Calculated properties

rev-vdW-DF2 gives (CH₃)₃CN/W(110) a shortest bond from adsorbate N to surface W of 2.12 Å, a C-C bond length within the adsorbate of 1.53 Å and a C-N bond length within the adsorbate of 1.51 Å.